Ca3W2N6 in I4/mmm, +1% biaxial strain in the (001) plane by HSE06 → mean density of states in a window of roughly ±0.4 eV centred on EF 0.049 states/eV per atom
BaCrS2 in P4/nmm, spins 90° spiral by WC → mean density of states in a window of roughly ±0.4 eV centred on EF 0.258 states/eV per atom, largest single-site spin moment (m_max) 3.477 μ_B, relative energy (ferromagnetic start = 0) 46.06 meV per Cr atom